First-principles data

r²SCAN predicts that the (010) facet of indium mercury telluride In$_{4}$HgTe$_{3}$ (P2/c, monoclinic) (8.7 Å slab) has an E$_{surf}$ of 0.3 J m-2.

r²SCAN predicts that the Rh-Co-Ni-Al compound Rh$_{6}$CoNiAl$_{8}$ (I4/mmm, tetragonal) (remark: doubtful) has a n at 589 nm of 2.767.

PBEsol predicts that $\mathrm{Mn_{Ru}}$ in ruthenium dioxide (P4$_{2}$/mnm, tetragonal) (1/8 substitution) has a ΔE$_{sub}$ of -1.8 eV.

PBEsol predicts that Al$_{4}$PAs$_{2}$Sb (I-4, tetragonal) (remark: doubtful) has an average electron effective mass of 0.28 m₀.